First-principles data

crystal & symmetry & system & theory & remark & result \\
\hline
tetragonal Sc$_{3}$RhAu$_{2}$ & P4/mmm, #123 & - & r²SCAN & - & lattice constant a 3.304 Å; lattice constant c 10.13 Å; density 9.482 g/cm³; mean distance to the nearest neighbour 2.865 Å; shortest distance between two atoms 2.819 Å \\
tetragonal YCo$_{9}$Si$_{2}$ & I4$_{1}$/amd, #141 & platinum incorporated on the cobalt sublattice (PtCo) (12-fold site), substituted fraction x = 1/18 & PET-OMat-S (machine-learned potential) & - & substitution energy -0.63 eV \\
MgPb7SeS7 & Cm & - & GGA-PBEsol & - & volume 25.1 Å³/atom \\
tetragonal SrCa$_{2}$Al & P4/mmm, #123 & - & GGA-PBEsol & - & density of states within about 0.4 eV of the Fermi level 0.948 states/eV per atom \\
Hf3Te2 & I4/mmm & Na substituting for Hf (13-fold site), 1 in 15 & rVV10 & - & substitution energy 1.24 eV \\
CaIn3Bi2 & C2/c & (001) surface, 13.4 Å film & GGA-PBEsol & - & mean distance to the nearest neighbour 3.097 Å; distance between the film's outermost nuclei 11.66 Å; shortest distance between two atoms 2.939 Å \\
monoclinic Tl$_{2}$Sn$_{2}$S$_{3}$ & C2/c, #15 & indium incorporated on the tin sublattice (InSn), substituted fraction x = 1/8 & RS-DDH & - & calculated widest gap near the Fermi level 0.736 eV; calculated gap between filled and empty levels 0.736 eV; net spin moment of the cell 1 μB; largest spin moment on one atom 0.185 μB \\
theta-MnN & I4/mmm & Mg substituting for Mn, 1 in 16 & r²SCAN & - & lattice constant a 2.971 Å; lattice constant c 4.164 Å; mean distance from the doped site to its 6 nearest neighbours 2.160 Å; change in volume per atom -0.101 % \\
cubic HfIr$_{2}$Zn(110) & Fm$\bar{3}$m, #225 & 8.8 Å thick layer & HSE & - & calculated band gap 0.00 eV \\
CaAgCuSi$_{2}$ & - & (100)-oriented slab, approximately 8 Å thick, with Zn on the outermost Ag sites & GGA-PBEsol & - & work function 3.98 eV \\
monoclinic TiVO$_{4}$(010) & P2$_{1}$/m, #11 & 7.3 Å thick layer & PBEsol+DMFT & - & largest lasting moment of a d shell in the paramagnet 1.897 μB; largest instantaneous moment of a d shell 2.162 μB \\
monoclinic CaBiO$_{2}$Br & P2$_{1}$/m, #11 & - & GGA-PBEsol & doubtful & hole mass (harmonic mean over directions) 1.816 m_e \\